Crystal & Symmetry & Functional & Shortest Ca–N bond length [Å] & Shortest Ca–Al bond length [Å] \\
\hline
Al2 Ca6 N1 & I4/mmm & r2SCAN meta-GGA & 2.36 & 3.50 \\